Q: What does r2SCAN+rVV10 give for the iron sulfide FeS in P4/nmm (remark: doubtful: it includes the strain energy of another functional's geometry)?
A: The formation energy from the elements is -0.36 eV atom⁻¹.
Experimentally, FeS (phase not stated) has a formation enthalpy of -22.8 kcal/mol (298 K).